Relaxed structures from a DFT study of these cases:
- W on Ga's site with added F near the interface of amorphous HfO2 on amorphous InGaZnO4
- W on Ga's site near the interface of amorphous HfO2 on amorphous InGaZnO4

They can include metastable forms and reference structures, such as a clean host or a free molecule. Learned potentials proposed many of the starting structures, and made any amorphous part.

A periodic cell (Ga19Hf40In20O160WZn20, charge -4, net moment 1 μB), relaxed in r2SCAN:
260
Lattice="11 0 0 0 11 0 0 0 26.3517" pbc="T T T"
O 7.863 1.033 0.017
O 6.036 8.364 0.011
In 1.744 9.257 0.185
O 4.372 5.668 0.304
O 5.133 0.083 0.404
O 3.484 8.242 0.599
Ga 0.823 4.269 0.712
O 10.27 5.387 0.707
In 9.511 2.141 0.927
O 0.529 7.658 0.943
Zn 5.168 2.02 1.044
Zn 6.979 7.484 1.523
O 7.489 9.791 1.504
O 8.935 7.446 1.594
O 7.173 5.442 1.69
In 4.89 9.559 1.793
In 9.601 9.614 1.838
O 0.718 10.139 1.804
In 1.825 0.976 1.916
O 0.621 2.72 1.889
O 1.809 5.245 2.021
Zn 7.254 0.623 2.14
Ga 9 5.482 2.136
In 3.662 6.542 2.078
O 3.593 2.129 2.247
O 6.606 2.428 2.301
Ga 0.749 6.745 2.512
O 9.274 0.737 2.572
O 9.207 3.626 2.634
O 5.359 7.734 2.728
O 3.191 10.393 2.75
Zn 6.277 4.194 3.025
Zn 3.087 3.785 3.094
O 2.102 7.763 3.152
O 4.577 5.021 3.26
O 5.819 10.839 3.387
O 10.38 5.99 3.506
Ga 1.686 9.551 3.576
Zn 4.189 0.87 3.735
In 0.11 3.815 3.743
O 10.171 9.197 3.869
O 1.175 0.48 4.044
Zn 8.244 2.477 3.991
O 7.719 5.982 4.393
In 10.147 0.274 4.604
O 1.94 3.864 4.637
In 9.078 7.583 4.637
In 5.643 7.103 4.711
O 7.205 8.595 4.882
Ga 6.783 10.343 4.857
O 6.849 3.392 4.973
O 8.126 0.691 5.141
O 10.17 2.585 5.149
O 3.568 6.574 5.188
O 1.975 9.296 5.447
O 3.795 1.251 5.519
In 3.694 4.535 5.818
Ga 7.322 4.915 5.879
In 1.934 0.564 6.104
Zn 5.213 2.51 6.122
Ga 2.945 7.911 6.224
O 6.057 0.011 6.396
O 5.857 5.869 6.42
O 9.939 7.526 6.53
O 10.934 10.755 6.525
O 4.671 8.535 6.691
Ga 10.62 3.038 6.905
Zn 0.365 8.837 6.851
Ga 7.669 0.974 7.034
O 0.101 4.76 7.335
O 8.341 4.963 7.434
Ga 4.778 10.225 7.436
Ga 9.813 6.074 7.598
O 1.777 7.498 7.586
O 0.962 1.925 7.653
O 9.155 2.215 7.744
O 6.45 2.27 7.677
O 3.019 10.714 7.726
Zn 5.69 7.224 7.781
O 3.021 4.352 7.916
O 8.476 10.587 7.939
Zn 1.658 5.684 8.226
In 10.306 0.474 8.52
Zn 2.193 2.683 8.918
In 7.773 3.51 8.927
O 7.208 7.607 8.884
O 0.525 9.603 8.935
O 5.529 10.469 9.091
O 4.539 6.474 9.199
O 10.412 6.59 9.323
Ga 2.324 10.019 9.269
Zn 5.555 1.387 9.43
Ga 4.263 4.581 9.379
O 4.063 2.671 9.632
In 7.554 9.525 9.557
O 3.601 8.863 9.906
O 6.131 4.614 10.038
Ga 10.964 8.253 10.085
O 2.471 5.418 10.229
O 7.049 2.19 10.379
O 2.315 0.307 10.524
O 10.015 1.072 10.534
O 9.182 3.982 10.476
Ga 3.25 7.13 10.49
In 6.382 6.676 10.593
O 1.487 2.739 10.828
Ga 9.721 5.692 10.807
O 9.447 8.851 10.826
O 1.472 7.829 11.096
Ga 4.691 9.865 11.09
In 8.026 0.518 11.287
Zn 0.673 0.746 11.427
O 6.173 8.736 11.405
O 5.139 0.584 11.537
In 3.468 1.809 11.561
Ga 1.774 4.349 11.643
O 8.256 6.386 11.67
Zn 6.558 3.394 11.775
O 0.109 5.245 11.941
O 4.571 6.713 11.902
O 3.613 3.919 12.165
In 9.754 3.098 12.315
In 8.805 8.407 12.745
O 3.59 9.285 12.667
O 0.712 10.091 12.713
O 7.923 2.115 12.903
W 1.63 8.46 12.992
Ga 4.16 5.378 13.084
O 10.949 1.641 13.2
O 6.121 4.584 13.209
Zn 5.543 8.159 13.218
O 8.423 10.511 13.187
O 10.774 7.59 13.414
O 2.953 1.124 13.501
O 1.405 3.97 13.579
Zn 7.802 5.761 13.61
O 2.38 6.588 13.558
Zn 10.339 10.801 13.811
O 9.497 4.57 13.922
O 7.31 7.604 13.877
Hf 0.412 5.743 14.076
Zn 3.521 10.385 14.235
Hf 1.559 2.16 14.424
Hf 7.702 0.914 14.662
O 4.343 5.504 14.945
O 4.734 8.331 14.982
O 1.949 8.8 15.006
O 5.832 2.182 15.114
Hf 5.813 4.188 15.291
O 9.353 10.998 15.478
O 6.569 10.623 15.618
O 0.967 0.407 15.68
O 7.428 5.232 15.658
Hf 3.212 7.141 15.701
O 8.634 2.396 15.768
O 10.279 6.05 15.794
O 2.993 2.745 15.851
O 0.259 2.934 15.867
O 1.722 5.624 15.947
Hf 9.276 4.305 16.077
O 3.978 10.698 16.091
Hf 4.554 1.492 16.552
Hf 5.664 9.172 16.606
Hf 10.272 1.303 16.688
Hf 1.048 9.68 16.79
O 7.228 7.961 17.06
O 10.525 8.237 17.136
O 5.504 4.177 17.268
O 2.064 7.856 17.316
Hf 1.809 3.5 17.401
Hf 0.474 6.43 17.435
O 4.501 7.461 17.398
O 10.842 4.357 17.639
O 8.347 4.665 17.895
O 10.477 10.629 17.89
Hf 6.834 6.017 17.988
O 5.825 1.438 18.065
Hf 8.848 8.741 18.188
O 2.274 10.317 18.208
O 3.453 2.402 18.29
O 1 1.974 18.404
O 9.299 1.974 18.358
O 2.066 5.223 18.59
O 5.125 9.779 18.579
O 7.884 10.437 18.588
Hf 3.392 8.55 18.961
Hf 5.241 3.274 19.163
O 8.065 7.129 19.202
Hf 9.789 3.772 19.294
O 10.523 6.159 19.316
O 5.738 5.394 19.522
Hf 2.489 0.89 19.617
Hf 9.559 0.415 19.677
Hf 6.213 0.179 19.757
O 1.545 7.858 19.782
O 9.854 9.007 19.967
O 6.822 2.599 20.195
O 4.514 1.28 20.345
O 8.541 4.759 20.447
Hf 1.317 5.829 20.385
O 0.465 0.221 20.539
O 4.176 7.614 20.559
O 2.918 10 20.564
O 4.141 3.871 20.749
O 0.38 4.046 20.662
O 9.622 2.227 20.822
Hf 9.194 6.625 20.914
O 7.995 0.196 20.953
Hf 0.67 9.188 21.083
O 2.223 2.041 21.308
O 5.92 9.877 21.443
Hf 4.599 5.768 21.529
Hf 7.564 3.569 21.806
O 0.055 7.012 21.777
Hf 0.342 2.28 21.887
O 7.899 7.808 21.852
O 2.484 5.98 21.978
O 6.443 5.233 22.17
Hf 4.085 9.243 22.216
Hf 4.097 2.35 22.275
Hf 7.853 9.766 22.402
O 10.036 9.576 22.518
O 1.997 8.717 22.581
O 3.975 0.237 22.794
O 8.855 5.476 22.783
O 6.117 2.467 22.868
O 5.011 7.388 23.017
O 4.082 4.304 23.148
O 0.561 0.808 23.4
O 8.67 2.872 23.371
O 0.4 3.423 23.492
Hf 7.21 6.685 23.521
Hf 1.415 6.99 23.488
O 8.467 0.053 23.997
O 7.203 8.729 24.082
O 3.227 2.132 24.239
O 3.918 9.273 24.444
Hf 10.355 10.4 24.385
O 6.08 0.308 24.511
Hf 9.609 4.463 24.48
Hf 7.232 2.031 24.635
O 10.998 6.045 24.596
O 2.883 6.349 24.662
Hf 4.083 0.25 24.841
O 5.854 5.804 24.792
O 0.534 8.634 24.847
Hf 1.15 2.021 24.973
Hf 3.915 4.316 25.11
O 8.453 6.296 25.142
Hf 4.555 7.406 25.236
O 5.471 3.028 25.706
O 8.115 3.639 25.686
O 10.676 3.222 25.844
Hf 7.213 10.031 25.76
O 10.784 0.725 25.886
O 9.259 9.278 25.906
O 2.184 3.674 25.953
Hf 10.041 7.281 25.996
O 2.353 0.38 26.066
Zn 6.672 4.824 26.295

A periodic cell (Ga19Hf40In20O160WZn20, charge -3), relaxed in r2SCAN:
260
Lattice="11 0 0 0 11 0 0 0 26.3517" pbc="T T T"
O 7.948 1.087 0.019
O 6.083 8.402 0.072
In 1.753 9.328 0.242
O 4.392 5.717 0.316
O 5.196 0.113 0.441
O 3.476 8.277 0.596
Ga 0.861 4.311 0.719
O 10.358 5.543 0.796
In 9.627 2.098 0.95
Zn 5.254 2.046 1.06
O 0.291 7.909 1.115
O 7.627 9.823 1.493
O 7.22 5.425 1.64
Zn 6.975 7.469 1.582
In 4.89 9.586 1.8
O 0.77 10.273 1.839
O 0.695 2.758 1.902
In 9.704 9.559 1.86
In 1.922 1.041 1.973
O 1.839 5.321 1.995
Zn 7.319 0.622 2.137
In 3.659 6.583 2.076
Ga 9.022 5.501 2.198
O 8.819 7.468 2.184
O 3.694 2.159 2.308
O 6.685 2.436 2.341
Ga 0.723 6.77 2.515
O 9.331 0.759 2.607
O 9.263 3.64 2.613
O 5.336 7.768 2.742
O 3.218 10.421 2.799
Zn 6.324 4.222 3.012
Zn 3.173 3.827 3.121
O 2.087 7.813 3.111
O 4.643 5.085 3.273
O 5.873 10.835 3.378
O 10.47 5.931 3.59
Ga 1.658 9.592 3.59
Zn 4.252 0.861 3.793
In 0.145 3.818 3.756
O 10.3 9.244 3.913
Zn 8.24 2.481 3.957
O 1.211 0.56 4.09
O 7.699 5.922 4.4
In 9.061 7.581 4.482
In 10.177 0.316 4.616
O 1.984 3.852 4.619
In 5.628 7.062 4.689
O 7.203 8.555 4.869
Ga 6.816 10.309 4.856
O 6.844 3.354 4.992
O 8.148 0.67 5.136
O 10.15 2.621 5.144
O 3.535 6.579 5.172
O 1.968 9.328 5.446
O 3.857 1.162 5.599
In 3.677 4.558 5.848
Ga 7.288 4.889 5.887
In 1.94 0.568 6.139
Zn 5.205 2.524 6.124
Ga 2.907 7.92 6.204
O 5.804 5.837 6.406
O 9.887 7.525 6.435
O 6.11 10.94 6.412
O 10.933 10.779 6.542
O 4.624 8.548 6.677
Zn 0.303 8.847 6.8
Ga 10.583 3.072 6.9
Ga 7.672 0.969 7.02
O 0.061 4.795 7.318
O 8.317 4.958 7.428
Ga 4.738 10.25 7.401
O 0.939 1.963 7.613
Ga 9.762 6.113 7.554
O 1.717 7.532 7.551
O 9.146 2.226 7.747
O 6.438 2.251 7.657
Zn 5.644 7.233 7.737
O 2.99 10.725 7.793
O 2.965 4.442 7.903
O 8.508 10.608 7.941
Zn 1.587 5.753 8.26
In 10.32 0.51 8.55
O 7.218 7.553 8.772
Zn 2.104 2.802 8.877
In 7.756 3.501 8.914
O 0.485 9.587 8.927
O 5.507 10.434 9.069
O 4.526 6.496 9.197
Ga 4.236 4.592 9.345
O 10.375 6.592 9.306
Ga 2.277 10.01 9.318
Zn 5.485 1.388 9.413
In 7.527 9.489 9.436
O 3.99 2.685 9.551
O 6.088 4.59 10.01
O 3.537 8.871 10.02
Ga 10.861 8.276 10.055
O 2.416 5.503 10.239
O 7.021 2.172 10.327
O 9.142 3.973 10.503
In 6.384 6.656 10.512
O 2.074 0.254 10.597
O 9.947 1.051 10.565
Ga 3.277 7.129 10.551
O 1.401 2.831 10.741
O 9.302 8.864 10.708
Ga 9.673 5.689 10.809
Ga 4.795 9.866 11.086
O 1.333 7.874 11.217
In 7.936 0.509 11.258
O 6.307 8.711 11.282
O 5.023 0.661 11.412
In 3.277 1.798 11.453
Zn 0.472 0.49 11.601
Ga 1.712 4.387 11.639
O 8.192 6.377 11.648
Zn 6.535 3.333 11.754
O 0.089 5.353 11.926
O 4.601 6.682 11.899
O 3.527 3.879 12.121
In 9.667 3.044 12.335
In 8.431 8.488 12.581
O 3.956 9.296 12.729
O 0.176 9.876 12.791
O 7.788 2.108 12.905
Ga 4.365 5.215 12.962
W 1.086 8.207 13.085
O 6.131 4.508 13.206
O 8.006 10.526 13.222
O 2.681 1.07 13.348
O 10.732 1.525 13.252
Zn 5.414 8.15 13.288
O 10.308 7.566 13.381
O 1.237 3.874 13.544
O 2.306 6.528 13.464
Zn 7.79 5.766 13.635
O 9.427 4.548 13.905
O 7.117 7.562 13.86
Zn 9.958 10.738 13.93
Hf 0.313 5.709 14.051
Zn 3.382 10.414 14.103
Hf 1.4 2.098 14.434
Hf 7.37 0.966 14.664
O 4.31 5.432 14.837
O 1.814 8.728 14.763
O 5.618 2.219 15.112
O 4.704 8.207 15.249
Hf 5.784 4.195 15.384
Hf 3.085 7.027 15.352
O 0.647 0.299 15.539
O 7.419 5.226 15.646
O 8.881 10.881 15.566
O 8.433 2.395 15.703
O 6.004 10.813 15.73
O 10.27 6.035 15.832
O 2.85 2.553 15.866
O 0.087 2.814 15.923
O 1.71 5.566 15.888
O 3.299 10.685 16.011
Hf 9.252 4.285 16.113
Hf 4.477 1.23 16.537
Hf 10.006 1.173 16.582
Hf 5.836 9 16.707
Hf 1.298 9.777 16.741
O 7.527 8.043 16.915
O 2.395 7.861 17.149
O 10.795 8.283 17.11
O 5.476 4.293 17.335
Hf 1.78 3.392 17.443
Hf 0.601 6.428 17.406
O 10.904 4.372 17.63
O 5.071 7.382 17.837
O 8.36 4.634 17.908
O 10.521 10.629 17.851
O 5.849 1.47 18.027
Hf 6.782 6.094 18.1
Hf 9.045 8.779 18.123
O 9.326 1.98 18.309
O 3.482 2.314 18.269
O 2.278 10.325 18.34
O 5.121 9.912 18.474
O 2.137 5.171 18.554
O 7.972 10.422 18.567
O 1.031 2.042 18.66
Hf 3.561 8.519 18.991
Hf 5.251 3.234 19.135
O 8.138 7.198 19.174
Hf 9.845 3.781 19.261
O 10.611 6.177 19.283
Hf 6.326 0.258 19.725
Hf 9.685 0.432 19.656
Hf 2.561 0.89 19.688
O 5.859 5.326 19.668
O 1.679 7.819 19.69
O 9.986 8.98 19.957
O 6.867 2.525 20.156
Hf 1.401 5.799 20.349
O 4.575 1.285 20.362
O 8.634 4.785 20.469
O 0.541 0.195 20.6
O 4.288 7.611 20.613
O 3.024 9.957 20.596
O 0.418 4.081 20.712
O 9.708 2.228 20.754
O 4.19 3.845 20.76
O 8.115 0.197 20.927
Hf 9.278 6.679 20.876
Hf 0.8 9.15 21.035
O 2.283 2.038 21.387
O 6.007 9.921 21.411
Hf 4.703 5.736 21.554
Hf 7.601 3.551 21.736
O 0.167 7.044 21.73
O 7.953 7.831 21.837
Hf 0.388 2.291 21.884
O 2.571 5.96 21.951
O 6.54 5.211 22.241
Hf 4.201 9.255 22.234
Hf 4.161 2.353 22.302
Hf 7.927 9.778 22.38
O 10.104 9.562 22.54
O 2.095 8.714 22.585
O 4.064 0.254 22.819
O 8.972 5.582 22.796
O 6.203 2.451 22.861
O 5.108 7.399 23.04
O 8.797 2.858 23.231
O 4.174 4.303 23.173
O 0.615 0.832 23.429
Hf 1.54 6.981 23.431
O 0.461 3.432 23.514
Hf 7.29 6.719 23.534
O 8.545 0.104 23.99
O 7.266 8.772 24.085
O 3.282 2.142 24.272
Hf 9.699 4.445 24.355
Hf 10.427 10.408 24.368
O 4.01 9.294 24.459
O 6.152 0.329 24.55
Hf 7.374 1.998 24.56
O 0.116 6.038 24.573
O 2.972 6.359 24.642
O 5.94 5.859 24.833
Hf 4.155 0.267 24.865
O 0.639 8.634 24.875
Hf 1.213 2.048 25
Hf 3.978 4.337 25.139
O 8.542 6.387 25.174
Hf 4.622 7.428 25.252
O 8.163 3.688 25.491
O 5.526 3.075 25.752
Hf 7.295 10.042 25.781
O 10.839 0.753 25.898
O 10.711 3.292 25.885
Hf 10.185 7.272 25.88
O 9.326 9.25 25.893
O 2.234 3.703 25.972
O 2.417 0.406 26.099
Zn 6.751 4.786 26.259

A periodic cell (Ga19Hf40In20O160WZn20, charge +1), relaxed in r2SCAN:
260
Lattice="11 0 0 0 11 0 0 0 26.3517" pbc="T T T"
O 7.861 1.044 0.048
O 6.044 8.402 0.095
In 1.711 9.32 0.23
O 4.37 5.711 0.429
O 5.17 0.089 0.452
Ga 0.864 4.346 0.711
O 3.428 8.274 0.661
In 9.517 2.17 0.883
O 10.37 5.604 0.892
Zn 5.217 2.027 0.983
O 0.202 7.971 1.117
O 7.619 9.779 1.525
Zn 6.982 7.522 1.586
O 7.178 5.442 1.688
In 4.829 9.576 1.812
O 0.735 10.304 1.845
In 1.873 1.053 1.9
In 9.688 9.573 1.86
O 0.748 2.854 1.98
O 1.839 5.373 1.978
Zn 7.254 0.597 2.057
O 3.65 2.167 2.191
Ga 8.988 5.524 2.249
In 3.63 6.61 2.193
O 6.61 2.428 2.334
O 8.784 7.47 2.312
Ga 0.645 6.774 2.469
O 9.246 0.87 2.641
O 9.217 3.671 2.646
O 5.353 7.757 2.768
O 3.191 10.465 2.816
Zn 2.936 3.789 2.886
Zn 6.174 4.214 2.866
O 1.981 7.831 3.127
O 5.837 10.865 3.391
O 4.505 4.895 3.454
O 10.458 5.938 3.644
Ga 1.614 9.623 3.566
Zn 4.225 0.951 3.706
Zn 8.124 2.445 3.81
In 0.092 3.845 3.789
O 10.322 9.31 3.927
O 1.205 0.636 4.089
O 7.679 5.992 4.525
In 9.129 7.619 4.526
In 10.187 0.381 4.606
O 1.986 4.016 4.582
In 5.799 7.168 4.716
Ga 6.815 10.384 4.846
O 6.78 3.268 5.018
O 3.682 6.825 4.957
O 7.28 8.657 5
O 8.158 0.696 5.199
O 10.227 2.646 5.225
O 3.733 1.75 5.389
O 2.101 9.468 5.408
In 3.652 4.804 5.535
Ga 7.28 4.804 5.877
In 2.011 0.632 6.068
Zn 5.43 2.179 6.051
Ga 2.999 8.037 6.103
O 5.943 0.118 6.316
O 5.646 5.588 6.297
O 9.918 7.526 6.478
O 10.982 10.71 6.528
O 4.75 8.5 6.717
Zn 0.374 8.785 6.863
Ga 7.757 1.047 7.036
Ga 10.674 3.098 6.958
O 8.335 4.908 7.393
O 1.848 7.489 7.423
Ga 4.805 10.187 7.441
O 0.065 4.808 7.516
O 1.019 1.933 7.599
O 3.274 4.492 7.566
Ga 9.73 6.144 7.632
Zn 5.59 6.988 7.649
O 6.489 2.294 7.686
O 3.069 10.735 7.721
O 9.225 2.195 7.761
O 8.448 10.641 7.988
Zn 1.758 5.651 8.079
In 10.397 0.395 8.439
O 7.234 7.281 8.623
In 7.871 3.471 8.925
O 0.513 9.501 9.013
O 5.699 10.461 9.012
Zn 2.119 2.201 9.107
In 7.441 9.245 9.094
Ga 4.234 4.487 9.207
O 4.629 6.376 9.204
Ga 2.327 9.93 9.257
Zn 5.576 1.412 9.413
O 10.146 6.801 9.357
O 3.997 2.643 9.524
O 3.718 8.873 9.85
O 6.144 4.419 10.02
O 2.474 5.411 10.088
O 2.248 0.402 10.331
O 7.261 1.94 10.253
O 10.173 1.031 10.393
Ga 10.623 8.472 10.363
In 6.432 6.511 10.472
Ga 3.388 7.089 10.466
O 9.051 4.037 10.624
O 8.96 9.454 10.572
Ga 9.724 5.748 10.812
O 1.443 2.739 10.891
O 6.402 8.719 11.02
Ga 4.873 9.856 11.048
In 8.381 0.575 11.285
O 5.155 0.664 11.324
O 1.938 7.93 11.331
Zn 0.733 0.817 11.514
In 3.478 1.827 11.568
Ga 1.756 4.394 11.59
O 8.24 6.501 11.632
Zn 6.768 3.268 11.696
O 0.102 5.258 11.923
O 4.675 6.691 11.872
O 3.538 3.907 12.117
In 9.796 3.2 12.447
In 8.154 8.543 12.372
O 4.187 9.409 12.724
O 0.516 10.027 12.718
W 0.926 8.246 12.787
O 7.919 2.104 12.88
Ga 4.545 5.169 12.874
O 8.214 10.525 13.075
O 10.78 1.542 13.156
O 6.248 4.475 13.155
O 2.671 1.015 13.298
Zn 5.351 8.113 13.435
O 1.959 6.629 13.504
O 10.481 7.401 13.52
O 1.226 3.82 13.564
Zn 7.785 5.804 13.725
O 7.11 7.603 13.839
Zn 10.153 10.798 13.934
O 9.4 4.588 13.971
Zn 3.296 10.304 14.128
Hf 0.301 5.523 14.218
Hf 1.45 2.041 14.492
Hf 7.387 0.998 14.655
O 4.271 5.517 14.69
O 1.766 8.783 14.665
O 5.628 2.259 15.088
Hf 2.962 7.1 15.305
O 4.631 8.223 15.287
Hf 5.674 4.238 15.416
O 0.613 0.295 15.483
O 8.91 10.916 15.459
O 8.393 2.388 15.729
O 7.348 5.217 15.664
O 6.03 10.819 15.691
O 2.87 2.6 15.844
O 0.066 2.816 15.887
O 1.677 5.547 15.89
O 10.22 5.978 15.92
O 3.272 10.723 16.013
Hf 9.155 4.269 16.231
Hf 4.491 1.237 16.525
Hf 9.987 1.183 16.599
Hf 1.25 9.737 16.722
Hf 5.804 9.024 16.75
O 7.48 8.042 16.921
O 2.344 7.844 17.115
O 10.765 8.244 17.129
O 5.374 4.3 17.338
Hf 1.755 3.373 17.472
Hf 0.571 6.402 17.486
O 10.858 4.318 17.674
O 10.476 10.606 17.808
O 5.041 7.396 17.871
O 5.826 1.47 18.016
O 8.273 4.621 17.977
Hf 9.005 8.752 18.137
Hf 6.717 6.113 18.164
O 9.295 1.977 18.313
O 3.448 2.289 18.258
O 2.223 10.259 18.329
O 5.071 9.923 18.475
O 7.934 10.404 18.549
O 1.002 1.96 18.598
O 2.091 5.148 18.574
Hf 3.516 8.496 19.012
Hf 5.193 3.212 19.151
O 8.096 7.188 19.203
Hf 9.805 3.767 19.33
O 10.561 6.131 19.322
Hf 6.29 0.25 19.74
Hf 9.65 0.4 19.652
Hf 2.53 0.842 19.671
O 5.815 5.298 19.705
O 1.634 7.767 19.669
O 9.956 8.978 19.958
O 6.819 2.493 20.15
O 4.534 1.267 20.352
Hf 1.364 5.765 20.397
O 0.507 0.171 20.6
O 8.61 4.77 20.554
O 4.241 7.591 20.641
O 2.98 9.922 20.591
O 0.404 4.028 20.72
O 9.679 2.186 20.77
O 4.147 3.825 20.786
O 8.081 0.173 20.917
Hf 9.234 6.679 20.929
Hf 0.77 9.124 21.037
O 2.248 2 21.361
O 5.961 9.918 21.419
Hf 4.655 5.717 21.596
Hf 7.495 3.527 21.738
O 0.142 7.027 21.747
O 7.881 7.827 21.849
Hf 0.365 2.226 21.881
O 2.532 5.938 21.994
Hf 4.162 9.222 22.246
Hf 4.099 2.328 22.316
O 6.498 5.199 22.284
Hf 7.878 9.777 22.388
O 2.063 8.69 22.588
O 10.057 9.554 22.553
O 4.008 0.217 22.824
O 6.129 2.407 22.864
O 8.949 5.662 22.868
O 5.072 7.383 23.078
O 4.132 4.285 23.206
O 8.672 2.909 23.262
O 0.598 0.807 23.445
O 0.38 3.393 23.517
Hf 1.511 6.973 23.467
Hf 7.234 6.724 23.559
O 8.498 0.111 24.001
O 7.239 8.758 24.106
O 3.236 2.11 24.279
Hf 9.672 4.417 24.351
Hf 10.378 10.415 24.368
O 3.942 9.261 24.496
O 6.102 0.297 24.55
Hf 7.274 1.996 24.586
O 0.076 6.018 24.603
O 2.935 6.341 24.701
Hf 4.104 0.236 24.857
O 5.875 5.833 24.875
O 0.597 8.622 24.876
Hf 1.185 2.06 25.001
Hf 3.993 4.348 25.176
O 8.464 6.337 25.272
Hf 4.567 7.418 25.312
O 8.229 3.595 25.631
O 5.555 3.05 25.705
Hf 7.255 10.021 25.78
O 10.771 0.806 25.91
O 10.733 3.347 25.921
Hf 10.136 7.271 25.873
O 9.285 9.247 25.896
O 2.25 3.684 26.003
O 2.362 0.387 26.104
Zn 6.87 4.861 26.233
